Task: estimate the PBEsol result for LaSe₃Y [Pnma, #62].
Answer: shear sound speed (polycrystalline) 2.033 km/s and Debye temperature from elastic wave velocities 225.0 K

Task: estimate the r2SCAN+SOC result for AgAlMg₂ [P6₃/mmc, #194].
Answer: electronic DOS in a window of about ±0.2 eV centered on the Fermi energy 0.241 states/eV per atom

Q: What does rSCAN give for Hg₃I₂Te₂ [I2₁3, #199]?
A: The CBM effective mass is 0.28 m₀.

Task: estimate the PBEsol result for Ti5Cr [P4/mmm] (remark: without LO-TO splitting).
Answer: highest Γ-point phonon frequency 261 cm^-1

Task: estimate the PBEsol result for Cu₂InTa [Fm3̄m, #225].
Answer: K0 162 GPa

Task: estimate the revPBE0 result for As₂In₇Sb₅ [R3m, #160] (-0.75% strain applied along the [112̄0] axis).
Answer: theoretical Eg 0.37 eV

Task: estimate the PET-OMat-S (machine-learned potential) result for Al6MoWCo4 [I4/mmm].
Answer: frequency of the lowest Γ-point optical mode (negative values denote imaginary frequencies) 97.29 cm^-1

Task: estimate the PBEsol result for YAg3P [P4mm].
Answer: frequency of the lowest Γ-point optical mode (negative values denote imaginary frequencies) 93.09 cm^-1

Task: estimate the r²SCAN result for Nb₅Sn [Cmmm, #65].
Answer: enthalpy of formation -0.13 eV/atom

Q: What does TASK give for Al₂Ga₃InN₆ [Pmm2, #25]?
A: The direction-averaged hole mass mh (harmonic mean) is 0.710 m₀.

Q: What does PET-OMAD-S (machine-learned potential) give for CsP₂V [Fd3̄m, #227]?
A: The enthalpy of formation is -0.26 eV/atom.

Q: What does HSE06 give for zincblende GaN [F4̄3m, #216] (+3% biaxial strain in (110), no Poisson relaxation)?
A: The theoretical Eg is 2.44 eV.
In the lab, unstrained GaN (zincblende, F-43m) shows a band gap of 3.3 eV (low temperature).